DFT results

As measured, NaF (Fm-3m) has a band gap of 11.5 eV (approximate value). At the GW (G0W0 from PBE) level, rock-salt NaF in Fm-3m shows a computed smallest valence-to-conduction band gap at the same k-point of 10.34 eV.